Computed values

We ran ωB97M-V/SMD//B3LYP-D4 with 12 explicit outer waters on the [ZrCl(H2O)7]³⁺ complex in water (eight-coordinate dodecahedral, singlet spin state) and found that its total IAO charge of the explicit outer hydration shell is 1.06 e.

When an O vacancy holding one H in amorphous In-Ga-Zn oxide (In:Ga:Zn = 3:1:2) (mean over sites) is calculated with DFT (r2SCAN) (remark: a learned potential made the glass; not checked against measurements; the RPA puts such levels lower in energy; leaves out sites that trap nothing, so probably too deep for the whole film; some of its traps are shallow in r2SCAN, and may ionise in a larger cell), the E_c − ε(−/+) is -1.15 eV and the energy of the conduction band minimum relative to the (+1/-1) transition level, after any downhill hop at each charge is -1.32 eV.

When CH2NH2* → CH2NH* + H* on Rh(111) is calculated with harmonic transition-state theory on r2SCAN+rVV10//rev-vdW-DF2 (remark: the same calculation in rev-vdW-DF2 missed its lab check on barriers; the slab's lower magnetic state isn't used), the base-10 logarithm of the forward reaction rate constant in s⁻¹ at 200 °C is 0.9, the base-10 logarithm of the forward reaction rate constant in s⁻¹ at 300 °C is 3.0, the base-10 logarithm of the forward reaction rate constant in s⁻¹ at 400 °C is 4.5 and the log10 k_b (s⁻¹ per site, unit coverages) at 300 °C is 1.8.

We ran HSE06 ΔSCF on r2SCAN+rVV10 geometries on a C atom (bonded to 3 H and Al; one of 2 alike) of intact adsorbed AlMe2F on α-cristobalite SiO2(101) slab with single (Q3) silanols at a coverage of 4.9 nm⁻² (adsorption density 0.61 nm⁻²) (remark: not checked against measurements) and found that its core-level C 1s binding-energy shift (relative to C bonded to 3 H and Al in gaseous AlMe2F) is -1.16 eV.

When the reaction CH3CO* → CH2CO* + H* on W(110) is calculated with rev-vdW-DF2 (remark: not checked against measurements), the Δ_rE for separately adsorbed species is -0.23 eV.

When the gas-phase dissociative ionization e⁻ + SnMe2(OH)2 → SnMe2(OH)⁺ + OH + 2 e⁻ is calculated with r2SCAN-D4//ωB97X-D3(BJ) (remark: not checked against measurements), the E_th (thermochemical, 0 K) is 10.58 eV.

When a Ru substitutional on Li (Ru_{Li}) in ferroelectric lithium metatantalate (chemical potentials referenced to the elemental phases) is calculated with r2SCAN with HSE06 band edges (remark: not checked against measurements), the formation energy with the Fermi level at midgap is 3.39 eV and the most stable charge state with the Fermi level at midgap is 2 e.

We ran ωB97M-V/C-PCM//B3LYP-D4 on the aqueous cleavage of the Si-O bond of Si(CH3)3-OSi(OH)3 (a cluster model of a silylated oxide or low-k film) by water (helped by NH3) (3 additional explicit water molecules, 1 M etchant, direct pathway without adduct formation) (remark: this method missed its lab check) and found that its complexation free energy at 25 °C (reactant complex minus separated reactants) is 24.3 kJ/mol, its Gibbs energy of the transition state relative to the separated reactants (Si-O forms, Si-O breaks and H transfer, 25 °C) is 100.9 kJ/mol and its Gibbs free energy of the product complex relative to the separated reactants at 25 °C is 35.4 kJ/mol.

We ran r2SCAN ΔSCF on r2SCAN+rVV10 geometries on a Mg atom (in C5H5Mg; bonded to 5 C, and to 3 O of the surface) of the adsorbed product of the step O-H* + MgCp2 → O-Mg(C5H5)* + CpH on hydroxylated MgO(111) surface with 13.1 bridging OH groups per nm² (adsorption density 1.09 nm⁻²) (remark: its lab check passed, but had no case like this; its calibration, in a metal, may not carry over; the product may have lower forms) and found that its Mg 2p3/2 XPS binding energy referred to the vacuum level of the surface before adsorption and calibrated to a single measured peak is 52.72 eV.

When a F–F defect pair (F_{O}–F_{O}) in alpha-aluminum(III) oxide (R-3c) (charge 0, atom: O with 4 Al at 1.79 to 2.06 Å, 3.1 Å from the defect) is calculated with HSE06 ΔSCF on r2SCAN geometries (remark: such values missed their lab check), the O 1s XPS chemical shift relative to the defect-free host is -1.07 eV.

We ran LC-ωPBE on Si dangling bond with two Si and one O back bonds near the Si(001)/Al2O3 interface (0.6 Å into the Si from interface 1, the upper (001) face of Si against Al2O3, total charge 0, reaction: Si• + HF → Si-F + H) (remark: one path at one site in one model; a route with other bond changes is lower; the released atom ends up bonded, not free; not checked against measurements) and found that its forward activation energy is 1.87 eV and its reverse energy barrier is 2.12 eV.

When HF-mediated hydrolytic cleavage of the Si–Br bond of SiH3-Br in water (3 additional explicit water molecules, 1 M etchant, associative mechanism) is calculated with r2SCAN-D4/SMD//B3LYP-D4 (remark: this method missed its lab check; rough, as its top isn't a saddle), the Δ‡G at 25 °C (greatest increase from the reactants or any preceding local minimum, counting those off the path) is 39.2 kJ/mol and the base-10 logarithm of the per-bond Eyring rate in s⁻¹ at 25 °C and an etchant concentration of 1 mol L⁻¹ is 5.9.